Computed values

formula & symmetry & functional & remark & result \\
\hline
CuCoP2O7 & P1 & r²SCAN+U & - & electron effective mass m_e* at 28° from c 4.9 mₑ; m_e* (31° from a*) 15 mₑ \\
tetragonal intermetallic MnAl₂ & I4₁/amd & DFT-r2SCAN & - & magnetization 0.78 T; spin polarization at the Fermi level -26 % \\
hexagonal intermetallic LiErSn & P6₃mc & DFT-r2SCAN & - & incompressibility 59 GPa \\
monoclinic Mn₂P₃ (manganese phosphide) & C2/m & DFT-r2SCAN & - & incompressibility 75 GPa \\
orthorhombic LaPrNd₂O₄Se₃ & Amm2 & DFT-r2SCAN & 4f levels left out & distance to the convex hull 0.0 meV/atom; crystallographic density D_x 6.41 g/cm^3 \\
hexagonal intermetallic LaAu₂Sn & P6₃/mmc & DFT-r2SCAN & - & σ_abs/V for a small spherical nanoparticle in water at λ = 400–700 nm 18 μm²/μm³; σ_abs/V for a small spherical nanoparticle in water at λ = 700–1350 nm 6.9 μm²/μm³ \\
orthorhombic ScAgSi (scandium silver silicide) & Pnma & DFT-r2SCAN & - & bulk resistivity times mean free path along the axis where the product is largest 239 ×10⁻¹⁶ Ω m² \\
hexagonal intermetallic Zr₅PdBi₃ & P6₃/mcm & DFT-r2SCAN & - & CIELAB lightness 74; CIE 1976 a* coordinate 2; b* 3; CIE 1976 a,b chroma 3 \\
Ca2Co7 & R-3m & DFT-r2SCAN & - & cobalt 3d occupation number per atom 7.8; occupied Co 3d band centre relative to E_F -2.72 eV \\
monoclinic Ga₄VO₈ (gallium vanadium oxide) & C2/m & DFT-HSE06 & - & calculated energy gap 3.16 eV \\
Ca8Ir2Pt & Cm & DFT-r2SCAN & - & average Bader volume of Ca 18.6 Å^3; average Bader volume of Ir 57.5 Å^3; average Bader volume of Pt 52.7 Å^3 \\
tetragonal intermetallic Sr₂Mg₃ZnSn₄ & P4̄m2 & DFT-r2SCAN & - & absolute value of the nuclear quadrupole coupling constant of zinc 2.07 MHz; frequency of the uppermost Zn NQR line 0.620 MHz \\
trigonal intermetallic CoPt₂ & P3̄m1 & DFT-r2SCAN & - & logarithmic derivative of the magnetic moment with respect to volume 0.40; hydrostatic bulk modulus 230 GPa \\
Rb3PaPu2Se6 & C2/m & r²SCAN+rVV10 & - & magnetic moment at the Pa site 1.10 Bohr magnetons; magnetic moment at the Pu site 5.11 Bohr magnetons \\
monoclinic Cs₂GeOS₂ & C2/m & r²SCAN with spin–orbit coupling & - & spin-orbit-induced spin splitting in the valence band 0.00 meV; valence-band spin-splitting strength α_v 0.00 eV Å; spin splitting of the conduction band 0.00 meV; linear spin-splitting coefficient of the conduction band 0.00 eV Å \\
Co8FeS8 & Fm-3m & DFT-r2SCAN & - & average cobalt spin moment with its induced spin polarisation included 0.13 Bohr magnetons; average iron spin moment with its induced spin polarisation included 0.09 Bohr magnetons \\
rhombohedral intermetallic Ca₃Cu₈Zn & R3m & DFT-r2SCAN & - & bare conduction-electron plasma energy E_p 3.73 eV; lowest of the three principal unscreened plasma energies 3.27 eV; lowest plasmon energy 10.07 eV; LSPR quality factor −ε′/ε″ (λ = 633 nm) 0.76; absorptance averaged over the solar spectrum in the opaque limit 30 %; light transmittance τ_v of a 10 nm layer 37 % \\
monoclinic NiRu₃As₆P₂ & P2/m & DFT-r2SCAN & - & bulk resistivity times mean free path along the axis where the product is largest 51.4 ×10⁻¹⁶ Ω m² \\
HfNiCuSi2 & I-4m2 & DFT-r2SCAN & - & D(E_F) with spin-orbit interaction 0.24 per eV per atom; atomization energy per atom with SOC 5.37 eV per atom \\
tetragonal BaNiSn₂Ge (barium nickel tin germanide) & I4mm & DFT-r2SCAN & - & D(E_F) with spin-orbit interaction 0.34 per eV per atom \\
rhombohedral La₇RuCl₁₂ (lanthanum ruthenium chloride) & R3̄ & r²SCAN+rVV10 & - & total magnetic moment per atom 0.00 μB per atom \\
orthorhombic intermetallic Mg₅HfRh₆ & Cmmm & DFT-r2SCAN & - & cell volume per atom 15.1 A^3/atom \\
monoclinic intermetallic Pd₂Au₃Zn₄ & C2/m & DFT-r2SCAN & - & ⟨ε_2^inter⟩ (800–2500 nm) 25 \\
Zr3Pd2Al7 & R-3m & DFT-r2SCAN & - & cell volume per atom 16.9 A^3/atom \\